DFT results

formula  space group  case  theory  remark  result
monoclinic Rb3KCu2As2  Pm  -  HSE06  -  formation enthalpy -0.4 eV/atom
CuSnSb  F-43m  -  r²SCAN  -  G_VRH 14.48 GPa; Young's modulus (Voigt–Reuss–Hill average) 40.65 GPa; c11 122.7 GPa; c12 44.41 GPa; c44 6.32 GPa; Poisson's ratio (Voigt–Reuss–Hill average) 0.404
trigonal RbLiGeF6  P312  biaxially strained by +3% in the (11-20) plane  HSE06+BSE  -  median energy of optical transitions 13.80 eV
enargite-type Cu3PSe4  -  (001) plane strained biaxially by -3%, remaining dimensions unchanged  PBEsol  -  strain energy 20.95 meV per atom; ⟨σ∥⟩ (tension positive) -5.831 GPa
C14H16Cl2N2O6  P-1  at 0.5 GPa  DD-RSH-CAM  -  calculated direct band gap 4.234 eV
triclinic Rb4In4As3P  P1  -  PBEsol  -  me* 0.19 mₑ
C3H6N8O6  P-1  -  rVV10  -  lowest optical phonon frequency at Γ (imaginary shown as negative) 39.97 cm^-1
tetragonal Hf6VCrMn8  I4/mmm  -  PBEsol  doubtful  density of states within about 0.4 eV of the Fermi energy 1.015 states/eV per atom; spin polarisation in the vicinity of the Fermi level -30.12 %; G_VRH 68.35 GPa; Young's modulus (Voigt–Reuss–Hill average) 180.9 GPa; c11 253.3 GPa; c12 143.5 GPa
V3FeAl2C2  P3m1  -2% biaxial strain in the (0001) plane  r²SCAN  -  density of states within about 0.2 eV of the Fermi energy 0.423 states/eV per atom; spin polarisation in the vicinity of the Fermi level -26.07 %; highest spin magnetic moment among all atomic sites 1.838 μB; strain energy 10.98 meV per atom; ⟨σ∥⟩ (tension positive) -7.830 GPa
tetragonal Au5Zn4Al  P4/mmm  -  optB88-vdW  -  density of states within about 0.2 eV of the Fermi energy 0.236 states/eV per atom
tetragonal CrRhPd6  P4/mmm  -  r²SCAN  not the ground state; doubtful  volume 15 Å^3/atom
trigonal SnTaVS6  P-31m  -  HSE06+D3(BJ)  not the ground state  calculated Eg 0.0 eV